Computed values

DD-PBE0 on HSE06 geometries gives $\mathrm{B_{C}}$-$\mathrm{N_{C}}$ in 4H-SiC [P6$_3$mc] (4H polytype, charge +1, spin 1/2, on the hexagonal site of C and the quasi-cubic site of C, about C1 symmetry, nucleus: C with 4 Si at 1.88 to 1.93 Å, 3.06 Å from the atom with the most spin) an isotropic ¹³C hyperfine coupling constant of 13.8 MHz, a b(¹³C) (where A∥ = a + 2b) of 10.4 MHz and a net spin within the atom's Voronoi cell of 0.094 electrons.

LAK on r2SCAN geometries predicts that an O atom (bonded to 1 Ga and 3 Zn; 3.14 Å from the defect) at an O vacancy holding one H (charge -1; as H on metal; the missing O was bonded to 1 Ga and 3 Zn; nearest metals Zn at 2.0 Å, Ga at 2.2 Å, Zn at 2.5 Å, Zn at 2.5 Å and Zn at 2.7 Å) in low-density non-crystalline InGaZnO$_4$ (mass density 5.53 g/cm³) (remark: such values missed their lab check; a learned potential made the glass; it may ionize in a larger cell; metals trap two of the electrons, and in HSE06 such forms are almost never as stable as charge +1) has an electric quadrupole coupling constant C_Q of the O-17 nucleus of 2.71 MHz.

scalar-relativistic r2SCAN gives an isolated neutral Ca–Ga atom pair (lowest-energy electronic state found) a HOMO level at 1.1 Å separation of -2.90 eV, a HOMO level at 1.2 Å separation of -2.85 eV, a HOMO level at 1.3 Å separation of -2.79 eV, a HOMO level at 1.4 Å separation of -2.71 eV, a HOMO level at 1.5 Å separation of -2.62 eV and a HOMO level at 1.6 Å separation of -2.52 eV.

LAK on r2SCAN geometries gives an O atom (bonded to 4 In; 3.92 Å from the defect) at interstitial H (charge -1; as a hydroxyl; nearest metals In at 2.4 Å, In at 2.5 Å, In at 2.6 Å, In at 2.7 Å and In at 2.9 Å) in a-In–Ga–Zn–O with cation ratio In:Ga:Zn = 10:1:1 (remark: such values missed their lab check; a learned potential made the glass; the structure isn't a minimum in HSE06; it may ionize in a larger cell; metals trap two of the electrons, and in HSE06 such forms are almost never as stable as charge +1; includes a lasting rearrangement of the glass) an electric quadrupole coupling constant C_Q of the O-17 nucleus of 0.96 MHz.

r2SCAN-D4//ωB97X-D3(BJ) gives the electron-induced heterolytic cleavage TaH$_2$Cl$_2$ → TaH$_2$Cl⁺ + Cl⁻ in the gas phase (remark: not checked against measurements) a thermodynamic threshold energy at 0 K of 9.25 eV.

B2GP-PLYP-D3(BJ)//ωB97X-D3(BJ) predicts that the gas-phase dissociative electron attachment e⁻ + V(O)Me → VMe + O⁻ (remark: not checked against measurements) has a thermodynamic threshold energy at 0 K of 5.22 eV.

r2SCAN predicts that a free-standing 0.49 nm diameter [110] nanowire of CuAl$_2$ intermetallic [I4/mcm] (longitudinal transport at 300 K, one 11-atom Al$_7$Cu$_4$ unit per period) (remark: not checked against measurements; partly reconstructed from the ideal cut; very sensitive to the Fermi level) has a ballistic Landauer conductance of 1.29 G₀, a G$_{ballistic}$/A of 0.536 ×10¹⁵ S/m², a ballistic conductance per unit area normalised by its bulk value of 0.612 and a relative conductivity σ/σ$_{bulk}$ (constant-τ approximation, same τ for both) of 0.442.

scalar-relativistic r2SCAN predicts that an isolated neutral Li–Y atom pair (lowest state identified, spin-unrestricted SCF) has a S² expectation value at an internuclear distance of 0.35 Å of 6.01, a S² expectation value at an internuclear distance of 0.4 Å of 6.01, a S² expectation value at an internuclear distance of 0.45 Å of 2.01, a S² expectation value at an internuclear distance of 0.5 Å of 2.01, a S² expectation value at an internuclear distance of 0.6 Å of 2.02 and a S² expectation value at an internuclear distance of 0.7 Å of 2.02.

r2SCAN with half a core hole gives an O atom (neighbours Ga at 1.85 Å (which has 4 O), Ga at 1.89 Å (4 O), Zn at 1.98 Å (4 O)) in a-In–Ga–Zn–O with cation ratio In:Ga:Zn = 1:3:2 (quenched structure 1, no defects, broadening of 1 eV, energy axis shifted so the ZnO peak matches experiment) (remark: such values missed their lab check; a learned potential made the glass) a rising-edge energy at 0.25 Mb in the O K-edge absorption spectrum of 532.96 eV, a centroid energy of the O K-edge absorption spectrum between 528 and 548 eV of 538.90 eV, an energy of the 1st of 2 peaks in the oxygen K-edge X-ray absorption spectrum of 535.8 eV and an O K-edge photoabsorption peak location (no. 2 of 2) of 539.8 eV.

HSE06 gives $\mathrm{Sb_{As}}$ in cubic AlAs (using elemental reference phases for the atomic chemical potentials) (remark: not checked against measurements) an E$_{form}$ (E$_F$ at midgap) of 0.92 eV, a most stable charge state with the Fermi level at midgap of 0.00 e and a defect formation energy at the valence band maximum (q = 0) of 0.92 eV.

rev-vdW-DF2 predicts that CH$_3$NC(CH$_3$)(O)NCH$_3$ on Rh(111) has a net atoms-in-molecules (AIM) charge of the adsorbate of -0.80 e, a work function shift on adsorption at 1 adsorbate per 1.01 nm² of -1.19 eV and a largest harmonic frequency of the adsorbed species of 3056 cm-1.

HSE06-D3(BJ)//r2SCAN+rVV10 predicts that the etch step SOCl2(g) → Cl (on 1 Ti) + SOCl (on 1 O and 1 Ti) (SOCl2 breaking its S-Cl bond) on bare anatase TiO2(101) (1.16 nm² cell) (remark: not checked against measurements) has an adsorption energy of the pre-reaction complex (negative if exothermic) of -0.92 eV and a reaction energy from separated reactants to product of -1.44 eV.